Calculated properties

r2SCAN gives a Zn atom (bonded to 4 O; to 5 O without the defect; 3.73 Å from the defect) at an O vacancy (charge 0; the missing O was bonded to 3 In and 2 Zn; nearest metals Zn at 1.6 Å, In at 1.9 Å, In at 2.4 Å, Zn at 2.4 Å and In at 2.7 Å) in amorphous oxide of In and Zn in the atomic ratio 1:2 (remark: such values missed their lab check; a learned potential made the glass; includes a lasting rearrangement of the glass) a ⁶⁷Zn quadrupolar coupling constant C_Q of 15.3 MHz and a quadrupolar asymmetry of 0.63.

r2SCAN gives a Zn atom (bonded to 4 O; to 3 O without the defect; 3.82 Å from the defect) at interstitial H (charge -1; as H on metal; nearest metals Zn at 1.6 Å, Zn at 1.8 Å, Zn at 3.0 Å, Zn at 3.0 Å and Zn at 3.2 Å) in amorphous oxide of Ga and Zn in the atomic ratio 1:5 (remark: such values missed their lab check; a learned potential made the glass; usually not the lowest form at this charge) a ⁶⁷Zn quadrupolar coupling constant C_Q of 16.7 MHz and a quadrupolar asymmetry of 0.82.

r2SCAN gives a Zn atom (bonded to 4 O; 1.98 Å from the defect) at an O vacancy with one H 4.0 Å away (charge -1; as H on metal; the missing O was bonded to 4 Zn; the metals nearest to the vacant site are In at 1.9 Å, Zn at 2.0 Å, Zn at 2.0 Å, Zn at 2.0 Å and In at 3.2 Å) in amorphous oxide of In and Zn in the atomic ratio 1:5 (remark: such values missed their lab check; a learned potential made the glass; it may ionize in a larger cell; metals trap two of the electrons, and in HSE06 such forms are almost never as stable as charge +1) a ⁶⁷Zn quadrupolar coupling constant C_Q of -15.8 MHz and a quadrupolar asymmetry of 0.68.

LAK on r2SCAN geometries predicts that a Zn atom (bonded to 3 O; to 4 O without the defect; 2.47 Å from the defect) at an O vacancy (charge +2; the missing O was bonded to 4 Zn; nearest metals Zn at 2.4 Å, Zn at 2.5 Å, Zn at 2.7 Å, Zn at 2.8 Å and Zn at 3.2 Å) in amorphous Ga-Zn oxide (Ga:Zn = 1:2) (remark: such values missed their lab check; a learned potential made the glass) has a ⁶⁷Zn quadrupolar coupling constant C_Q of 49.0 MHz.

LAK on r2SCAN geometries predicts that a Zn atom (neighbours O at 1.83, 1.86 and 1.97 Å; nearest metal Zn at 2.91 Å; 2.24 Å from the defect) at an O vacancy (charge +2; the missing O was bonded to 1 In and 3 Zn; nearest metals Zn at 2.2 Å, Zn at 2.4 Å, Zn at 2.4 Å, In at 2.6 Å and Zn at 3.1 Å) in amorphous oxide of In and Zn in the atomic ratio 1:3 (remark: such values missed their lab check; a learned potential made the glass) has a ⁶⁷Zn quadrupolar coupling constant C_Q of 52.3 MHz and a quadrupolar asymmetry of 0.61.

LAK on r2SCAN geometries gives a Zn atom (bonded to 4 O and 1 H; to 4 O without the defect; 1.80 Å from the defect) at two interstitial H from a split H2 (charge 0; as one H on metal and a hydroxyl; the metals nearest to either H are Zn at 1.7 Å, Zn at 1.8 Å, Zn at 2.2 Å, In at 2.6 Å and In at 2.8 Å) in a-In–Ga–Zn–O with cation ratio In:Ga:Zn = 2:1:3 (remark: such values missed their lab check; a learned potential made the glass) a ⁶⁷Zn quadrupolar coupling constant C_Q of -4.9 MHz.